Calculated properties

formula; space group; case; theory; remark; result
isolated TiO2(101) slab of 4 cation layers cleaved from bulk anatase (I41/amd); -; 2×1 cell, with 1 × (3 O replaced by 2 N) on each face per 39 Å² cell; HSE06 on r²SCAN+rVV10 geometries; "not checked against measurements; the k-mesh can miss a band edge"; "ionisation energy I (mean of top and bottom faces) 6.85 eV; E_ea averaged over the two sides 3.51 eV; computed bandgap (counting any surface states) 3.34 eV"
the reaction Mo(CH2CHCH2)Cp(CO)2* → Mo(cyclo[CCHCHCHCH])(CH2CHCH2)(CO)2* + H* on Mo(321) precovered with 6.6 CO per nm²; -; 1.67 nm² cell; r²SCAN+rVV10//rev-vdW-DF2; "the same calculation in rev-vdW-DF2 missed its lab check on clean surfaces' barriers; the barrier may be far too high, as the path may not begin at the reactant's lowest pose; the barrier may be too low, as DFT didn't follow the whole path; the clean surface was searched harder than the layer"; transition-state destabilisation relative to the clean surface, both energies referenced to the gas (positive = less stable) 3.11 eV
OH-terminated amorphous SiO2 (4.1 OH nm⁻²); -; "band of the bend of OH bonded to Hf and Si (the higher in wavenumber of 2 such; one mode per cell) at the reacting site before the step (O)2HfCl2* + H2O → (O)2HfCl(OH)* + HCl (earlier: HfCl4 binds at O-H and loses Cl as HCl, then the grafted group loses Cl as HCl to another O-H), 1.5 nm² cell"; rev-vdW-DF2; "such values missed their lab check in r2SCAN+rVV10; one small patch, and a learned potential made the glass"; harmonic vibrational frequency 998 cm-1
Zr(CH3)F3 on Al-terminated ZrAl3(110) with the ZrAl₃-type (D0₂₃) structure; -; -; rev-vdW-DF2; this method missed its lab check; E_form using solid Zr and CH4, HF and H2 gases as references -6.28 eV
amorphous multicomponent oxide with In, Ga and Zn cations in a mole ratio of 3:1:2; -; "In atom (neighbours O at 2.12, 2.12, 2.15 and 2.29 Å; H at 2.05 Å; nearest metal Zn at 3.21 Å; 2.05 Å from the defect) at an O vacancy with one H 2.2 Å away (charge 0; as H on metal; the missing O was bonded to 2 In and 1 Ga; the metals nearest to the vacant site are Ga at 1.7 Å, In at 2.0 Å, In at 2.4 Å, Ga at 3.4 Å and Zn at 3.5 Å)"; DFT (r2SCAN); "not checked against measurements; a learned potential made the glass; this method's Ga and In couplings were 30 to 70% too small in two measured radicals; the isotropic part lacks core polarization; this form is never the stable one in HSE06"; "¹¹⁵In Fermi contact hyperfine coupling 238 MHz; principal value of A(¹¹⁵In) with the smallest magnitude 213 MHz; second-strongest principal hyperfine coupling to the indium-115 nucleus 219 MHz; principal ¹¹⁵In hyperfine coupling constant of greatest magnitude 281 MHz"
BN; No. 216; vacancy–C defect pair (V_N–C_N), charge +1, spin 1/2, about Cs symmetry, nucleus: B with 3 N at 1.50 Å, with the most spin; DD-PBE0 on HSE06 geometries; -; "isotropic hyperfine parameter a for ¹¹B 24.7 MHz; b(¹¹B) (A∥ = a + 2b) 13.3 MHz; ¹¹B nuclear quadrupole coupling eQV_zz/h 3.24 MHz; Voronoi atomic spin population ρ 0.232 electrons"
amorphous In-Ga-Zn oxide (In:Ga:Zn = 2:3:1); -; "O atom (bonded to 2 Ga and 1 Zn; 3.05 Å from the defect) at an O vacancy holding two H (charge +2; as one H on metal and a hydroxyl; the missing O was bonded to 1 In, 2 Ga and 1 Zn; nearest metals Ga at 1.8 Å, Ga at 2.3 Å, In at 2.4 Å, Zn at 2.8 Å and Ga at 3.4 Å)"; LAK on r²SCAN geometries; "such values missed their lab check; a learned potential made the glass; the sign means little, as η is near 1"; C_Q(¹⁷O) 3.89 MHz
gaseous AlH(OEt); -; name: ethoxohydridoaluminium; binary-encounter-Bethe (BEB) theory on G0W0 levels//ωB97X-D3(BJ); this method missed its lab check; maximum of the total ionization cross section σ_ion(E) for electron collisions 11.3 Å²
gas-phase protolysis Ti(N(CH3)2)3Cp + N2H4 → Ti(N(CH3)2)2(NH2NH)Cp + HN(CH3)2; -; -; ωB97X-D3(BJ); -; "length of the reacting Ti–N bond in the first reactant 1.91 Å; Mayer bond order in reactant 1 of the Ti–N bond involved in the reaction 1.00; Hirshfeld partial charge on the Ti atom of the first reactant 0.44 e; d(H–N) of the reacting bond in the second reactant 1.02 Å; MBO(H–N) for the reacting bond in the second reactant 0.99"
amorphous In-Ga mixed oxide with a molar In-to-Ga ratio of 3:1; -; "O atom (bonded to 3 In and 1 Ga; 3.11 Å from the defect) at an O vacancy (charge 0; the missing O was bonded to 2 In and 1 Ga; nearest metals In at 1.6 Å, Ga at 1.6 Å, In at 2.3 Å, In at 3.2 Å and Ga at 3.5 Å)"; HSE06 on r²SCAN geometries; "such values missed their lab check; a learned potential made the glass"; C_Q(¹⁷O) 3.16 MHz
amorphous In-Ga-Zn oxide (In:Ga:Zn = 1:3:6); -; "Zn atom (with a share of the trapped electrons; neighbours O at 1.92, 2.01 and 2.16 Å; nearest metal Zn at 2.43 Å; 1.52 Å from the defect) at an O vacancy (charge 0; the missing O was bonded to 1 Ga and 3 Zn; nearest metals Zn at 1.5 Å, Ga at 2.2 Å, Zn at 2.4 Å, Zn at 2.6 Å and Ga at 3.1 Å)"; DFT (r2SCAN); "not checked against measurements; a learned potential made the glass; it may ionize in a larger cell; with the core hole its sign may differ"; "initial-state ΔBE(Zn 1s) vs. the Zn mean in the defect-free film 0.68 eV; change in the atom's initial-state Zn 1s binding energy on introducing the defect 0.64 eV"
a free-standing (111) film of 6 cation layers cut from polar orthorhombic (Pca21) ZrO2; -; polar axis c, with 1 × (OH⁻ added on the positive face and H⁺ added on the negative face), doped with 2 Gd for Zr and 1 O vacancy per 46 Å² cell, dopants in the middle layers; r²SCAN+rVV10; "not checked against measurements; the doped film is only metastable"; solution energy with chemical potentials set by bixbyite-type Gd2O3 and m-ZrO2 0.170 eV per Gd